First-principles data

We ran DD-PBE0 on HSE06 geometries on H at an interstitial site complexed with a vacancy on the N sublattice in hexagonal GaN (charge +1, spin 1/2, about Cs symmetry, nucleus: Ga with 1 H at 1.79 Å and 3 N at 1.90 to 1.91 Å, 3.46 Å from the atom with the most spin) (remark: this charge is never the stable one; the isotropic part lacks core polarization) and found that its ⁶⁹Ga isotropic hyperfine coupling is 101 MHz and its anisotropic part (A∥ − a_iso)/2 of the ⁶⁹Ga hyperfine interaction is 9.28 MHz.

When a Ga atom (neighbours O at 1.83, 1.85 and 1.88 Å; nearest metal Zn at 2.68 Å; 3.48 Å from the defect) with the most spin in its sphere at an O vacancy holding one H (charge 0; as H on metal; the missing O was bonded to 2 Ga and 2 Zn; nearest metals Ga at 1.8 Å, Zn at 2.6 Å, Zn at 2.8 Å, Zn at 3.3 Å and Ga at 3.4 Å) in amorphous Ga-Zn-O with Ga:Zn = 1:2 is calculated with r²SCAN (remark: a learned potential made the glass; this form is never the stable one in HSE06), the atomic s spin population ρs in the PAW sphere is 0.075 electrons, the α minus β p-electron population in the atom's PAW sphere is 0.102 electrons and the local d spin magnetization in the PAW sphere is 0.012 electrons.

We ran binary-encounter-Bethe (BEB) theory on Hartree-Fock orbitals with an ωB97M-V threshold on gaseous ZnMe2(thf) (name: dimethyl(tetrahydrofuran)zinc) (remark: not checked against measurements) and found that its electron collisional ionisation rate coefficient in a Maxwellian plasma with kT_e = 2 eV is 4.3e-16 m³/s, its electron collisional ionisation rate coefficient in a Maxwellian plasma with kT_e = 3 eV is 3.5e-15 m³/s, its electron collisional ionisation rate coefficient in a Maxwellian plasma with kT_e = 5 eV is 2.3e-14 m³/s and its electron collisional ionisation rate coefficient in a Maxwellian plasma with kT_e = 10 eV is 1.3e-13 m³/s.

When a Ga atom (bonded to 4 O; 3.77 Å from the defect) at an O vacancy (charge +2; the missing O was bonded to 3 Ga; nearest metals Ga at 1.7 Å, Ga at 2.0 Å, Ga at 2.0 Å, Ga at 3.0 Å and Ga at 3.5 Å) in am-Ga2O3 is calculated with HSE06 on r²SCAN geometries (remark: such values missed their lab check; a learned potential made the glass; includes a lasting rearrangement of the glass; the sign means little, as η is near 1), the ⁷¹Ga quadrupole coupling constant (C_Q) is 2.9 MHz.

When polar orthorhombic (Pca21) HfO2 with La on 3.12% of the cation sites, Gd on 3.12% of the cation sites and compensating vacancies on 1.56% of the O sites (stress-free, one quasi-random Hf30LaGdO63 cell, single domain, axis 1 the long one and 3 along the polarization as counted from fluorite) is calculated with r²SCAN (remark: not checked against measurements), the elastic constant C11 is 364 GPa, the elastic constant C22 is 380 GPa, the elastic constant C33 is 381 GPa, the elastic constant C23 is 123 GPa, the elastic constant C13 is 107 GPa and the elastic constant C12 is 138 GPa.

We ran RPBE on r²SCAN+rVV10 geometries on one Cd atom on free-standing pristine monolayer 1T-HfSe2 (remark: not checked against measurements; may not be converged) and found that its penetration barrier through the sheet from the landing site is 3.86 eV.

When an O atom (bonded to 2 In and 1 Ga; 2.73 Å from the defect) at interstitial H (charge -1; as H on metal; nearest metals Ga at 1.5 Å, Ga at 2.1 Å, In at 2.8 Å, Ga at 2.8 Å and In at 2.9 Å) in amorphous In-Ga-O with In:Ga = 1:2 is calculated with r²SCAN (remark: such values missed their lab check; a learned potential made the glass; usually not the lowest form at this charge), the ¹⁷O quadrupole coupling C_Q (eQV_zz/h) is 4.39 MHz and the EFG asymmetry parameter η is 0.37.

When the gas-phase reaction SiPh(NMe2)3 → Si(NMe2)3 + Ph is calculated with a collision-limit estimate on CCSD(T)//PBE0-D3(BJ) (remark: not checked against measurements), the log10(k∞,max/s⁻¹) at 200 °C is -27.2, the log10(k∞,max/s⁻¹) at 300 °C is -18.8 and the log10(k∞,max/s⁻¹) at 400 °C is -13.0.

When the decomposition of surface-bound CHNCH to surface-bound CHNC and hydrogen adatom on Ir(111) is calculated with rev-vdW-DF2 (remark: not checked against measurements), the reaction energy relative to isolated adsorbed species, without coadsorbate interactions is 0.07 eV.

When loss of F⁻ from gaseous SiFClI2⁻ to give SiClI2 is calculated with ωB97M-V//ωB97X-D3(BJ) (remark: not checked against measurements), the reaction energy for dissociation at 0 K is 4.44 eV.

We ran r²SCAN on RhAl (Pm-3m) (in shear on (112) along [-1-11], other stresses relaxed) and found that its bond length d of the most stretched Rh–Rh pair at a shear strain of 0% is 2.976 angstrom, its bond length d of the most stretched Rh–Rh pair at a shear strain of 1.4% is 2.997 angstrom, its bond length d of the most stretched Rh–Rh pair at a shear strain of 3.5% is 3.033 angstrom, its bond length d of the most stretched Rh–Rh pair at a shear strain of 7% is 3.100 angstrom, its bond length d of the most stretched Rh–Rh pair at a shear strain of 10.5% is 3.167 angstrom and its bond length d of the most stretched Rh–Rh pair at a shear strain of 14% is 3.232 angstrom.

When W on Ga's site in InGaZnO4 (P2/m) (with its cations ordered, net spin 0 μB at charge +3 and 1 μB at charge +2) is calculated with HISS (remark: such values missed their lab check), the vertical PL energy, conduction band electron captured by the defect at q = +3 is 0.26 eV, the vertical optical transition energy for electron ionization at q = +2 is 2.64 eV, the vertical emission energy for recombination of a valence band hole with the defect in charge state +2 is 1.41 eV and the vertical excitation energy from the VBM to the defect level, initial charge state +3 is 3.78 eV.

When the gas-phase ion-pair formation e⁻ + Se(OH)(OEt) → Se(OH)⁻ + OEt⁺ (rearranged) + e⁻ is calculated with PBE0-D3(BJ)//ωB97X-D3(BJ) (remark: not checked against measurements), the 0 K thermochemical threshold energy is 7.01 eV.

When the reaction Mo((CH3)3CN)2(N(CH3)2)2* → Mo(CH3C(CH2)(CH3)N)((CH3)3CN)(N(CH3)2)2* + H* on Mo(110) precovered with 2.3 (CH3)3CN per nm² (A = 1.75 nm²) is calculated with harmonic transition-state theory on rev-vdW-DF2 (remark: this method missed its lab check on clean surfaces' barriers; may be too fast, as any rise to the separated fragments isn't counted), the log10 of the forward rate constant in s⁻¹ at 200 °C is 8.6, the log10 of the forward rate constant in s⁻¹ at 300 °C is 9.3, the log10 of the forward rate constant in s⁻¹ at 400 °C is 9.9 and the log10 γ (reaction probability per gas-phase collision with the surface, no blocking by the layer, 300 °C) is -0.8.

When Zn diffusing by the vacancy mechanism in hexagonal TaSi2 (P6222, hexagonal) (substituting for Si, as a complex with a vacant Si site) is calculated with r²SCAN, the net atomic charge of Zn from Bader analysis, lowest-energy state is -0.11 e, the local magnetic moment on Zn in the most stable configuration is 0.0 μB, the ground-state relaxation volume is 1.3 Å^3, the shortest Zn–Si interatomic distance in the most stable configuration is 2.53 angstrom and the shortest Zn–Ta interatomic distance in the most stable configuration is 2.65 angstrom.

We ran rev-vdW-DF2//r²SCAN+rVV10 on the reaction AlCl2* + F* + SiCl4(g) → AlCl3* + SiFCl3(g) at a top Al atom (originally bonded to 3 O and 3 F) on fluorinated α-Al2O3(0001), with 15.3 F per nm² (1.37 nm² cell) (remark: not checked against measurements; a state may be metastable) and found that its reaction energy of the ligand's uptake is 0.87 eV.